{"formula": "MgZn2-type HfAl2", "xc": "LDA", "remark": "doubtful: it includes the strain energy of another functional's geometry", "formation enthalpy [eV/atom]": -0.46}